r²SCAN predicts that MnAm2N3 [Immm] has a density of 12.12 g/cm³, an energy above competing phases of -49 meV/atom, a cohesive energy of 4.81 eV/atom and a states at Fermi level of 0.76 per eV per atom.
r²SCAN predicts that CsCl-type LaZn [Pm-3m] has a density of 6.42 g/cm³, an energy above competing phases of -10 meV/atom, a cohesive energy of 3.03 eV/atom and a states at Fermi level of 0.98 per eV per atom.
r²SCAN predicts that Cu3Ag4 [I4/mmm] has a density of 9.98 g/cm³, an energy above competing phases of 52 meV/atom, a cohesive energy of 3.26 eV/atom and a states at Fermi level of 0.28 per eV per atom.
r2SCAN+rVV10 gives CsGdHgTe3 [Cmcm] a density of 6.52 g/cm³, an energy above competing phases of -31 meV/atom and a cohesive energy of 3.39 eV/atom.
r2SCAN+rVV10 predicts that NH3BH3 [Cmc2_1] has a density of 0.86 g/cm³, an energy above competing phases of 47 meV/atom and a cohesive energy of 3.45 eV/atom. As measured, NH3BH3 (tetragonal (high-temperature), I4mm) has a density of 0.74 g/cm³ (from X-ray cell).
r2SCAN+rVV10 predicts that HfZr2N [Cmc2_1] has a density of 8.77 g/cm³, an energy above competing phases of 18 meV/atom, a cohesive energy of 6.93 eV/atom and a states at Fermi level of 0.61 per eV per atom.
r2SCAN+rVV10 predicts that K2AuSb [Cmcm] has a density of 5.00 g/cm³, an energy above competing phases of -38 meV/atom and a cohesive energy of 2.68 eV/atom.
optB86b-vdW gives AsTeSe2 [P1] a density of 5.06 g/cm³ and an energy above competing phases of 101 meV/atom.
r2SCAN+rVV10 predicts that ordered Mg0.75Zn0.25Se [P-43m] has a density of 3.76 g/cm³, an energy above competing phases of 27 meV/atom and a cohesive energy of 3.52 eV/atom.
r2SCAN+U predicts that SrNi2(AsO4)2 [R-3] has a density of 5.11 g/cm³ and an energy above competing phases of 5 meV/atom.
r2SCAN+rVV10 predicts that Pb23CrSn8Te32 [Cm] has a density of 7.66 g/cm³, an energy above competing phases of 18 meV/atom, a cohesive energy of 3.28 eV/atom and a states at Fermi level of 0.06 per eV per atom.
r²SCAN gives Zr4C3 [C2/m] a density of 6.38 g/cm³, an energy above competing phases of 116 meV/atom, a cohesive energy of 7.33 eV/atom and a states at Fermi level of 0.32 per eV per atom.
r²SCAN predicts that Fe4Ta2O9 [P-1] has a density of 7.29 g/cm³, an energy above competing phases of 90 meV/atom and a cohesive energy of 6.13 eV/atom.
r²SCAN gives BeAl2SiN4 [Pc] a density of 3.27 g/cm³, an energy above competing phases of 20 meV/atom and a cohesive energy of 5.85 eV/atom.
r2SCAN+rVV10 predicts that ordered LiTa0.25Nb0.75O3 [R3] has a density of 5.40 g/cm³, an energy above competing phases of 1 meV/atom and a cohesive energy of 6.34 eV/atom.
r²SCAN predicts that Ni7Ru [Fm-3m] has a density of 9.56 g/cm³, an energy above competing phases of 65 meV/atom, a cohesive energy of 4.77 eV/atom and a states at Fermi level of 0.87 per eV per atom.